PBEsol gives ZrSi3O8 (P-4m2) (+3% biaxial strain in the (001) plane) a mean in-plane stress, positive in tension of 2.813 GPa.

PBEsol predicts that CuBS2 (I-42d, tetragonal) (under biaxial strain of +1% in the (001) plane) (remark: doubtful) has a mean in-plane stress, positive in tension of 1.587 GPa.

PBE predicts that SbTe4 (P4/mcc) (-2.25% biaxial strain in the (001) plane, other dimensions held) has a mean in-plane stress, positive in tension of -2.422 GPa.

PBE predicts that InGaO3 (R3c, rhombohedral) ((11-20) plane strained biaxially by +3%, remaining dimensions unchanged) has a mean in-plane stress, positive in tension of 8.472 GPa.

r²SCAN predicts that CdSnO3 (C2/m, monoclinic) (under biaxial strain of -3% in the (001) plane) has a mean in-plane stress, positive in tension of -4.976 GPa.

PBE predicts that cubic CsSnI3 (Pm-3m, cubic) ((111) plane strained biaxially by -2.4%, remaining dimensions unchanged) has a mean in-plane stress, positive in tension of -0.917 GPa.

rev-vdW-DF2 predicts that Sn2Ge2SeSTe2 (Pm, monoclinic) ((001) plane strained biaxially by +3%, remaining dimensions unchanged) has a mean in-plane stress, positive in tension of 1.944 GPa.

PBEsol predicts that CoPdCu (P-3m1, trigonal) ((0001) plane strained biaxially by +1.5%, remaining dimensions unchanged) (remark: doubtful) has a mean in-plane stress, positive in tension of 6.287 GPa.

LDA predicts that In3AlO6 (R3, rhombohedral) (under biaxial strain of +2% in the (10-10) plane) has a mean in-plane stress, positive in tension of 5.655 GPa.

PBEsol predicts that IrCu2 (I4/mmm, tetragonal) (under biaxial strain of -0.5% in the (110) plane) (remark: doubtful) has a mean in-plane stress, positive in tension of -1.386 GPa.

MACE-MPA-0 (machine-learned potential) predicts that SnWO5 (Pmc21, orthorhombic) (under biaxial strain of -1.6% in the (100) plane) (remark: doubtful: it relaxed to a cell whose proportions differ from the given one's by over 8%) has a mean in-plane stress, positive in tension of -0.572 GPa.

PBE predicts that GaAlO3 (R3c, rhombohedral) ((0001) plane strained biaxially by -3%, remaining dimensions unchanged) (remark: doubtful) has a mean in-plane stress, positive in tension of -19.09 GPa.

r²SCAN predicts that K2Zn6O7 (P42/mnm) (-2.4% biaxial strain in the (001) plane, other dimensions held) has a mean in-plane stress, positive in tension of -5.925 GPa.

PBEsol predicts that W3MnCo4P4 (Pm) (+1.6% biaxial strain in the (010) plane) (remark: doubtful) has a mean in-plane stress, positive in tension of 4.458 GPa.

PBEsol gives Ag3Zn3CdSn (Pmm2, orthorhombic) (under biaxial strain of -0.8% in the (100) plane) a mean in-plane stress, positive in tension of -0.757 GPa.

PBE predicts that In2AlGaO6 (R3, rhombohedral) ((0001) plane strained biaxially by +2.4%, remaining dimensions unchanged) has a mean in-plane stress, positive in tension of 9.958 GPa.